Simulation summary

monoclinic N₇Nb₂Ta₂Ti₃ in Cm, neutral N vacancy defect (Vac_N) (next to 3 Nb, 2 Ta and 1 Ti), 42-atom cell, chemical potentials of the pure elements
functional: DFT-HSE06
remark: doubtful: it includes the strain energy of another functional's geometry
ΔEf: 3.87 eV

Hf2Ta2AlC3 in P63/mmc
functional: DFT-PBEsol
density of states within about 0.4 eV of the Fermi energy: 0.250 states/eV per atom

orthorhombic Co₃Ir₃Mn₃PbSi₂ in Imm2
functional: MACE-MPA-0 (machine-learned potential)
G_Hill: 62.63 GPa
aggregate Young's modulus Y (VRH): 169.8 GPa
Poisson's ratio (Voigt–Reuss–Hill average): 0.356
longitudinal wave speed cL in a polycrystal: 4.819 km s⁻¹
polycrystalline transverse sound velocity: 2.281 km s⁻¹
θD^el: 320.2 K

cubic LaO₆OsRb₂ in Fm-3m, (110)-oriented surface, film thickness 12.1 Å
functional: MACE-MPA-0 (machine-learned potential)
surface energy γ: 0.70 J/m²

tetragonal Ir₄Mg₃Ta in P4/mmm, substitutional Fe impurity at the Ir site (Fe_Ir), 1/16 substitution
functional: DFT-PBEsol
density of states within about 0.4 eV of the Fermi energy: 0.348 states/eV per atom
spin polarisation near the Fermi level: -23.70 %
total spin magnetic moment of the cell: 1.311 Bohr magnetons
maximum site-projected spin moment: 1.507 Bohr magnetons

MnFeCo2 in I-4m2
functional: PBEsol+DMFT
largest paramagnetic-state d-shell local moment at long times: 1.442 Bohr magnetons
maximum short-time (τ = 0) d-shell moment: 2.481 Bohr magnetons

rhombohedral AsBa₂GaPt₆ in R-3m
functional: MS1
density of states within about 0.4 eV of the Fermi energy: 0.403 states/eV per atom

tetragonal GaPdZr₂ in P4/mmm, (110)-oriented surface, film thickness 10.7 Å
functional: DFT-PBEsol
WF: 3.91 eV

monoclinic AlAu₃Pd in C2/m, neutral N interstitial (Nᵢ), 30-atom cell, chemical potentials of the pure elements
functional: MACE-MPA-0 (machine-learned potential)
ΔEf: 1.32 eV

monoclinic Ba₂CaO₆U in P2₁/c
functional: DD-r2SCANH
calculated largest energy gap near the Fermi level: 5.094 eV
calculated energy separation between the highest filled and lowest empty states: 5.094 eV

tetragonal AuC₂Na in P4/mmm, (110)-oriented surface, film thickness 10.5 Å
functional: PBEsol+D3
ionisation energy: 5.59 eV

trigonal BiIn₂Ni₂ in P3m1
functional: DFT-r2SCAN
remark: without LO-TO splitting
top zone-centre optical mode: 202 1/cm